crystal  system  method  remark  result
bare W(110)  reaction MoCp2H2 → MoH(C5H5)2* + H* (MoCp2H2 = bis(cyclopentadienyl)dihydridomolybdenum) at a full inhibitor layer of bis(dimethylamino)dimethylsilane (bound by SiMe2(NMe2)2 → SiC4H12N* + C2H6N*; 1.3 per nm²), less one molecule per cell,, 1.48 nm² cell, gas at 10 Pa  transition-state theory on optB88-vdW//r²SCAN+rVV10  not checked against measurements; with estimated vibrations  activation energy for reaction out of the adsorbed state from the Arrhenius equation at 250 °C 0.46 eV; lg(k/s⁻¹) for the reaction starting from the adsorbed state, 250 °C 8.7; log10 of the rate constant of the reverse reaction in s⁻¹ at 250 °C 10.3; log10 of the reaction probability per impingement at T = 250 °C 0.0
amorphous Ta2O5 with 4.7 OH/nm²  reaction Ru(dmbd)(CO)3 → Ru(dmbd)(CO)2* + CO (Ru(dmbd)(CO)3 = tricarbonyl(2,3-dimethylbutadiene)ruthenium), 1.27 nm² cell, gas at 10 Pa  transition-state theory on rev-vdW-DF2//r²SCAN+rVV10  this method missed its lab check on sticking probabilities; one patch of a glass that a learned potential made; other bonds change too; the slab has a lower form  activation energy for reaction out of the adsorbed state from the Arrhenius equation at 250 °C 1.75 eV; lg(k/s⁻¹) for the reaction starting from the adsorbed state, 250 °C -3.4; log10 of the rate constant of the reverse reaction in s⁻¹ at 250 °C 7.2; log10 of the reaction probability per impingement at T = 250 °C -13.4
amorphous SiO2 with 4.1 OH/nm²  reaction O-H* + WF6 → O-WF5* + HF at a full inhibitor layer of acetic acid (bound by AcOH + OH* → C2H3O2* + H2O; 3.4 per nm²), less one molecule per cell,, 1.45 nm² cell, gas at 10 Pa  transition-state theory on rev-vdW-DF2//r²SCAN+rVV10  not checked against measurements; one patch of a glass that a learned potential made; the slab has a lower form; with estimated vibrations  activation energy for reaction out of the adsorbed state from the Arrhenius equation at 400 °C 0.78 eV; lg(k/s⁻¹) for the reaction starting from the adsorbed state, 400 °C 6.1; log10 of the rate constant of the reverse reaction in s⁻¹ at 400 °C 6.2; log10 of the reaction probability per impingement at T = 400 °C -8.6
non-crystalline Si3N4 with 4.3 surface NH2 and 4.3 surface NH per square nanometer  reaction Ru(chd)(CO)3 → Ru(chd)(CO)2* + CO (Ru(chd)(CO)3 = tricarbonyl(1,3-cyclohexadiene)ruthenium), 1.16 nm² cell, gas at 10 Pa  transition-state theory on rev-vdW-DF2//r²SCAN+rVV10  this method missed its lab check on sticking probabilities; its edge-sharing tetrahedra may be unusually reactive; one patch of a glass that a learned potential made; the slab has a lower form  activation energy for reaction out of the adsorbed state from the Arrhenius equation at 250 °C 1.56 eV; lg(k/s⁻¹) for the reaction starting from the adsorbed state, 250 °C -1.8; log10 of the rate constant of the reverse reaction in s⁻¹ at 250 °C 6.3; log10 of the reaction probability per impingement at T = 250 °C -14.0